First-principles data

crystal  symmetry  system  functional  remark  result
4H-silicon carbide  P63mc  Cl dopant on a C site neighboring a Si vacancy, on a hexagonal Si lattice site and a quasi-cubic C lattice site, total spin moment 1 μB in the +2 charge state and 2 μB in the +1 charge state  HSE06 + one-dimensional multiphonon theory  the spin is unsure; may be a broken-symmetry spin state; other routes probably dominate; such values missed their lab check badly, and real capture can be far faster  direct multiphonon capture cross-section at 300 K (hole capture at charge +1) 1.8e-19 cm²; direct multiphonon capture cross-section at 150 K (hole capture at charge +1) 2.1e-20 cm²; direct multiphonon capture cross-section at 450 K (hole capture at charge +1) 6.3e-19 cm²; direct multiphonon capture coefficient at 300 K (hole capture at charge +1) 1.6e-12 cm³/s; activation energy of the capture cross-section near 300 K (hole capture at charge +1) 0.08 eV
A-lanthanum oxide  -  C dopant on an O site, M_tot = 1 μ_B at q = +1, M_tot = 2 μ_B at q = 0, metastable state at q = 0  r²SCAN + one-dimensional multiphonon theory with HSE06 coupling  one charge is never the lowest (negative U); from an extrapolated curve; such values missed their lab check badly, and real capture can be far faster  direct multiphonon capture cross-section at 300 K (electron capture at charge +1) 1.3e-14 cm²
alpha-quartz SiO2  P3221  Hf on Si's site next to interstitial Na, net spin 1 μB at charge 0 and 0 μB at charge -1  DD-r²SCAN + one-dimensional multiphonon theory with HSE06 coupling  one charge is never the lowest (negative U); one vibration describes it poorly; near or past the s-wave limit, so it only shows fast capture; such values missed their lab check badly, and real capture can be far faster  direct multiphonon capture cross-section at 300 K (electron capture at charge 0) 1.1e-13 cm²
α-Al2O3  R-3c  La on Al's site next to a vacancy of O, net spin 1 μB at charge +1 and 0 μB at charge 0  HISS + one-dimensional multiphonon theory with HSE06 coupling  other routes probably dominate; such values missed their lab check badly, and real capture can be far faster  direct multiphonon capture cross-section at 300 K (electron capture at charge +1) 5.4e-22 cm²
zinc blende ZnS  -  S vacancy, spin state with total moment 1 μB for defect charge -1 and 0 μB for defect charge -2  HSE06 + one-dimensional multiphonon theory  other routes probably dominate; such values missed their lab check badly, and real capture can be far faster  direct multiphonon capture cross-section at 300 K (electron capture at charge -1) 1.4e-20 cm²; direct multiphonon capture cross-section at 150 K (electron capture at charge -1) 1.4e-21 cm²; direct multiphonon capture cross-section at 450 K (electron capture at charge -1) 3.5e-20 cm²; direct multiphonon capture coefficient at 300 K (electron capture at charge -1) 3.8e-13 cm³/s; activation energy of the capture cross-section near 300 K (electron capture at charge -1) 0.07 eV
c-boron nitride  -  Cr dopant on a B site, spin state with total moment 3 μB for defect charge 0 and 4 μB for defect charge -1  DD-r²SCAN + one-dimensional multiphonon theory with HSE06 coupling  the carrier changes its orbital on the way; from an extrapolated curve; such values missed their lab check badly, and real capture can be far faster  direct multiphonon capture cross-section at 300 K (electron capture at charge 0) 1.3e-18 cm²
IGZO (InGaZnO4)  P2/m  interstitial F atom neighboring an interstitial F atom, no cation disorder, net spin moment 1 μB in charge state -1 and 0 μB in charge state -2, charge state -2 being a metastable configuration  HSE06 + one-dimensional multiphonon theory  one charge is never the lowest (negative U); other routes probably dominate; such values missed their lab check badly, and real capture can be far faster  direct multiphonon capture cross-section at 300 K (electron capture at charge -1) 5.2e-18 cm²; direct multiphonon capture cross-section at 150 K (electron capture at charge -1) 2.6e-18 cm²; direct multiphonon capture cross-section at 450 K (electron capture at charge -1) 6.3e-18 cm²; direct multiphonon capture coefficient at 300 K (electron capture at charge -1) 1.2e-10 cm³/s; activation energy of the capture cross-section near 300 K (electron capture at charge -1) 0.02 eV; direct multiphonon capture cross-section at 300 K (hole capture at charge -2) 5.1e-16 cm²
HfZrO4  Pc  La on Zr's site, net spin 1 μB at charge 0 and 0 μB at charge -1  HSE06 + one-dimensional multiphonon theory  the same atoms are lower as another defect; the host also self-traps holes; from an extrapolated curve; near or past the s-wave limit, so it only shows fast capture; such values missed their lab check badly, and real capture can be far faster  direct multiphonon capture cross-section at 300 K (hole capture at charge -1) 7.8e-14 cm²; direct multiphonon capture cross-section at 150 K (hole capture at charge -1) 1.4e-13 cm²; direct multiphonon capture cross-section at 450 K (hole capture at charge -1) 5.6e-14 cm²; direct multiphonon capture coefficient at 300 K (hole capture at charge -1) 5.8e-07 cm³/s; activation energy of the capture cross-section near 300 K (hole capture at charge -1) -0.02 eV
baddeleyite-type hafnium oxide  -  N dopant on an O site neighboring an O vacancy, at O sites with 4 Hf neighbors (average 2.20 Å) and 3 Hf neighbors (average 2.08 Å), spin moment 1 μB in the 0 charge state and 0 μB in the -1 charge state, with the -1 charge state in a metastable structure  HSE06 + one-dimensional multiphonon theory  such values missed their lab check badly, and real capture can be far faster  direct multiphonon capture cross-section at 300 K (electron capture at charge 0) 3.6e-16 cm²; direct multiphonon capture cross-section at 150 K (electron capture at charge 0) 4.5e-16 cm²; direct multiphonon capture cross-section at 450 K (electron capture at charge 0) 3e-16 cm²; direct multiphonon capture coefficient at 300 K (electron capture at charge 0) 3.3e-09 cm³/s; activation energy of the capture cross-section near 300 K (electron capture at charge 0) -0.01 eV
w-aluminum nitride  -  W dopant on an Al site, spin state with total moment 2 μB for defect charge +1 and 3 μB for defect charge 0  DD-r²SCAN + one-dimensional multiphonon theory with HSE06 coupling  the spin is unsure; the carrier changes its orbital on the way; from an extrapolated curve; other routes probably dominate; such values missed their lab check badly, and real capture can be far faster  direct multiphonon capture cross-section at 300 K (electron capture at charge +1) 2.9e-18 cm²
baddeleyite (zirconia)  -  O interstitial, spin state with total moment 1 μB for defect charge -1 and 0 μB for defect charge -2  HSE06 + one-dimensional multiphonon theory  one charge is never the lowest (negative U); the host also self-traps holes; from an extrapolated curve; near or past the s-wave limit, so it only shows fast capture; such values missed their lab check badly, and real capture can be far faster  direct multiphonon capture cross-section at 300 K (hole capture at charge -2) 1.1e-14 cm²; direct multiphonon capture cross-section at 150 K (hole capture at charge -2) 1.4e-14 cm²; direct multiphonon capture cross-section at 450 K (hole capture at charge -2) 9.9e-15 cm²; direct multiphonon capture coefficient at 300 K (hole capture at charge -2) 6.9e-08 cm³/s; activation energy of the capture cross-section near 300 K (hole capture at charge -2) -0.01 eV
cubic gallium arsenide  -  Be dopant on a Ga site neighboring an As vacancy, m = 1 μB (q = +1) and 0 μB (q = 0), metastable geometry for q = +1 and 0  DD-r²SCAN + one-dimensional multiphonon theory with HSE06 coupling  one charge is never the lowest (negative U); one vibration describes it poorly; such values missed their lab check badly, and real capture can be far faster  direct multiphonon capture cross-section at 300 K (hole capture at charge 0) 2.3e-17 cm²